Simulation summary

* clean m-HfO$_{2}$(001), surface Hf atom (bonded to 5 O and H, and to C of the adsorbate; 0.8 Å below the adsorbate-free surface's top heavy atom) beside intact adsorbed GaMe3, θ = 0.95 nm⁻²: PBEsol ΔSCF on r2SCAN+rVV10 geometries (remark: its lab check passed, but had no case like this; the surface is metastable, as it has a lower form; its calibration, in a metal, may not carry over; less sure for a transition metal in a compound) BE(Hf 4f7/2) relative to E$_{vac}$ of the surface prior to adsorption (single-line experimental calibration) 21.78 eV